With revTPSS, we obtain for BiAu2Ni3 in P-6m2, No. 187 (remark: doubtful: it includes the strain energy of another functional's geometry) a formation energy of 0.2 eV/atom.